DFT results

With PBEsol, we obtain for a single Pd adatom at an A step (with a square microfacet) of Rh(111) (remark: the same calculation in r2SCAN+rVV10 missed its lab check on metal adatoms) an adsorption energy at the step's foot, from the free atom (negative if bound) of -4.648 eV. With PBEsol, we obtain for a single Ag adatom at an A step (with a square microfacet) of Pt(111) (remark: the same calculation in r2SCAN+rVV10 missed its lab check on metal adatoms) an adsorption energy at the step's foot, from the free atom (negative if bound) of -3.522 eV. Calculations on one Bi adatom at the triangular-microfaceted B step of the Hf(0001) surface with RPBE (remark: the same calculation in r2SCAN+rVV10 missed its lab check on metal adatoms; the program warned about an electronic state) yield an adsorption energy at the step's foot, from the free atom (negative if bound) of -4.003 eV. With PBEsol, we obtain for a single Mn adatom at an A step (with a square microfacet) of Os(0001) (remark: the same calculation in r2SCAN+rVV10 missed its lab check on metal adatoms) an adsorption energy at the step's foot, from the free atom (negative if bound) of -5.198 eV.